{"compound": "bare (-111) surface of monoclinic HfO2", "system": "Cl atom (bonded to Cl) of intact adsorbed Cl2, adsorbate coverage of 0.76 per nm²", "method": "PBEsol ΔSCF on r²SCAN+rVV10 geometries", "remark": "its lab check passed, but had no case like this; at best metastable, as a reacted form is lower; less sure, as electrons probably drifted into a level that the hole pulls down", "core-level Cl 2p3/2 binding energy (from the vacuum level of the adsorbate-free surface, calibrated to one measured line) [eV]": 205.17}
{"compound": "clean Ir(111) surface", "system": "Cl atom (in Cl3W; bonded to W, and to Ir of the surface; one of 2 alike) of the adsorbed product of the step WCl4* → WCl3* + Cl* (earlier: WCl5 dissociates at its bond to Cl), adsorbate coverage of 0.98 per nm²", "method": "RPBE ΔSCF on r²SCAN+rVV10 geometries", "remark": "its lab check passed, but had no case like this; the product may have lower forms", "core-level Cl 2p3/2 binding energy (from the Fermi level, calibrated to one measured line) [eV]": 198.81}